Computed values

Ge3Si in C2/m, monoclinic, +1.5% uniaxial strain along [100] by HSE06@PBE -> theoretical lowest direct bandgap 1.085 eV
Sc2FeCo3 in R-3m, rhombohedral, +1.6% biaxial strain in the (0001) plane, other dimensions held by PBEsol -> ΔE vs. the undeformed cell 4.501 meV/atom
Sr2ZnH6 in P-3m1, trigonal by PBEsol -> C13 24.03 GPa, C33 99.20 GPa, C44 40.36 GPa, VRH Poisson's ratio 0.192, polycrystalline longitudinal sound velocity 5.143 km/s, isotropic aggregate V_S 3.177 km/s
HfGeO4 in I-4m2 by PBEsol (remark: doubtful: two programs disagree under PBEsol) -> E_f -2.54 eV/atom
TiIr2Al5 in I4/mmm, tetragonal by MACE-MPA-0 (machine-learned potential) -> E_f -0.63 eV/atom
La3Cu3Bi4 in I-43d, cubic by PBEsol -> E_f -0.69 eV/atom
Hf3FeRh2 in P4/mmm, tetragonal by MS2 (remark: doubtful) -> magnetic moment per atom 0.21 Bohr magnetons per atom
C6H8As2O4S in P21/m, monoclinic by HSE06+D3 -> volume per atom 13.9 A^3/atom
In3Al5PAs7 in R3m, rhombohedral by r²SCAN -> electron effective mass 0.10 m_0
Ta2C in Pnma, orthorhombic by r²SCAN -> E_f -0.71 eV/atom; vs experimental value: Ta2C (P-3m1): formation enthalpy = -48.5 kcal/mol, or -0.701 eV/atom (298 K)
HfZr2PtTe8 in P2/m by HSE06+D3(BJ) -> theoretical band-gap energy 0.00 eV
Mn2NiZnC in P4/mmm, tetragonal, spins up-up-down by BEEF-vdW -> largest local magnetic moment (spin contribution) 2.264 μ_B, energy difference ΔE with respect to the FM-initialised solution 20.04 meV per Mn atom
Cu2CdSiS4 in I-42m, tetragonal by AK13 -> theoretical lowest direct bandgap 1.998 eV; vs experimental value: Cu2CdSiS4 (orthorhombic, Pmn21): band gap = 2.45 eV
Zr5Sb in Cmmm, orthorhombic by MACE-MPA-0 (machine-learned potential) (remark: doubtful: it relaxed to a cell whose proportions differ from the given one's by over 8%) -> bulk modulus 80 GPa
SiN2 in Pa-3, -2.4% biaxial strain in the (001) plane by PBEsol -> volume per atom 7.0 A^3/atom
BaCoBi2 in Cmcm, orthorhombic, spins alternating (100) planes by r²SCAN (remark: doubtful: the run may have ended in a false, metastable or unconverged electronic or spin state) -> calculated density 8.655 g cm⁻³, mean NN distance 2.880 Å